Computed values

HISS run on Nb2W3Mo4 in P-3m1, #164, (0001) biaxial strain, ε = +1% finished: average DOS within approximately ±0.2 eV of the Fermi level = 0.280 states/eV per atom, strain energy = 4.351 meV/atom, ⟨σ∥⟩ (tension positive) = 4.389 GPa
optB88-vdW run on BaAg2Si2 in I4/mmm, #139, (110) biaxial strain, ε∥ = +2%, ε⊥ = 0 finished: average DOS within approximately ±0.2 eV of the Fermi level = 0.378 states/eV per atom, strain energy = 7.921 meV/atom, ⟨σ∥⟩ (tension positive) = 2.804 GPa
DFT (PBEsol) run on Sc3HfCu2 in P4/mmm, #123 finished: average DOS within approximately ±0.2 eV of the Fermi level = 0.913 states/eV per atom, arithmetic mean of the Voigt and Reuss shear moduli = 45.73 GPa, isotropic Young's modulus in the Voigt–Reuss–Hill (VRH) scheme = 117.5 GPa, elastic stiffness constant C11 = 149.5 GPa, elastic stiffness constant C12 = 58.71 GPa, elastic stiffness constant C13 = 66.68 GPa
optB88-vdW run on A15 Nb3Rh, +1% strain applied along the [110] axis finished: average DOS within approximately ±0.2 eV of the Fermi level = 0.824 states/eV per atom, strain energy = 0.894 meV/atom, uniaxial stress σ (positive in tension) = 1.871 GPa
HSE03 run on Cu2AgZn in P4/mmm, on the lattice of Pd2AgZn finished: average DOS within approximately ±0.2 eV of the Fermi level = 0.289 states/eV per atom, avg. Fermi velocity vF = 10.55 10⁵ m/s
hybrid DFT (HSE06) run on TiRu5Si4 in P4/mmm, #123 finished: average DOS within approximately ±0.2 eV of the Fermi level = 0.087 states/eV per atom, arithmetic mean of the Voigt and Reuss shear moduli = 112.6 GPa, isotropic Young's modulus in the Voigt–Reuss–Hill (VRH) scheme = 298.0 GPa, elastic stiffness constant C11 = 542.0 GPa, elastic stiffness constant C12 = 145.2 GPa, elastic stiffness constant C13 = 146.8 GPa
TM run on C54 TiSi2 in Fddd, -2.4% uniaxial strain along [100] finished: average DOS within approximately ±0.2 eV of the Fermi level = 0.362 states/eV per atom, strain energy = 9.289 meV/atom, uniaxial stress σ (positive in tension) = -8.834 GPa
BEEF-vdW run on LaPtC2 in Amm2, #38 finished: average DOS within approximately ±0.2 eV of the Fermi level = 0.397 states/eV per atom, avg. Fermi velocity vF = 3.292 10⁵ m/s, Drude ħω_p (rms average over x, y and z) = 2.911 eV, product of resistivity and electron mean free path, averaged over directions = 20.94 10⁻¹⁶ Ω m²